At the SevenNet-l3i5 (machine-learned potential) level, Ba4OSe3 (space group R-3m) shows a formation energy of -2.1 eV per atom.
According to OFR2, Cd5MgSr (space group I-4m2, tetragonal) (remark: doubtful: it includes the strain energy of another functional's geometry) has a formation energy of -0.2 eV per atom.
At the r2SCAN level, Ru2FeV5 (space group Cmmm, orthorhombic) shows a formation energy of -0.2 eV per atom.
According to BEEF-vdW, ordered Cu2ZnSi0.5Ge0.5S4 (space group Pm, monoclinic) (remark: doubtful: it includes the strain energy of another functional's geometry) has a formation energy of -0.5 eV per atom.
According to r2SCAN, NbCa3O4 (space group P2/c, monoclinic) has a formation energy of -2.8 eV per atom.
At the r2SCAN level, Al2RhRu2Ti (space group Cmmm, orthorhombic) shows a formation energy of -0.9 eV per atom.
According to r2SCAN+D3(BJ), ordered MoSe1.5Te0.5 (space group P-6m2, hexagonal) has a formation energy of -0.6 eV per atom.
At the r2SCAN+SOC level, SrCa2Zn3 (space group P4/mmm) shows a formation energy of -0.2 eV per atom.
According to PET-OMAD-S (machine-learned potential), ordered Rb0.75Na0.25I2 (space group Cm, monoclinic) has a formation energy of -1.1 eV per atom.
According to r2SCAN, In3NaSb2Te2 (space group P-4m2, tetragonal) has a formation energy of -0.5 eV per atom.
At the HSE06 level, KH2SI (space group Pmma, orthorhombic) shows a formation energy of -0.8 eV per atom.
According to MACE-MPA-0 (machine-learned potential), AlAg6Mg (space group P-6m2, hexagonal) has a formation energy of -0.1 eV per atom.
At the MACE-MPA-0 (machine-learned potential) level, Mg3Pt2Rh (space group P4/mmm, tetragonal) shows a formation energy of -0.7 eV per atom.
At the HSE06 level, ZnCuY4 (space group P4/mmm, tetragonal) shows a formation energy of -0.2 eV per atom.
At the HSE06 level, C7Si9 (space group R3m, rhombohedral) (remark: doubtful: it includes the strain energy of another functional's geometry) shows a formation energy of 0.6 eV per atom.
According to rSCAN, Cs2H2SSe (space group Pm, monoclinic) (remark: doubtful: it includes the strain energy of another functional's geometry) has a formation energy of -0.9 eV per atom.